Calculated properties

According to DFT (PBE), LaNiIn [#189] (compare: structure) has an equilibrium volume V0 (GGA-PBE) of 22.73 Å^3/atom and a PBE formation energy of -0.474 eV per atom.
According to r2SCAN meta-GGA, Rb2Li2SiO4 [#2] has a ρ of 3.40 g/cm3 and an E_coh of 4.63 eV per atom.